Task: estimate the PBEsol result for O-site N in ZnO (defect charge +1, spin magnetic moment 2 μB) (remark: from a small supercell, whose images affect the defect strongly; sensitive to a small gap between the defect's levels).
Answer: N–Zn stretching force constant for the 3 nearest Zn neighbors 6.9 eV/Å² and N–Zn stretching force constant for the 4th nearest Zn atom 5.2 eV/Å²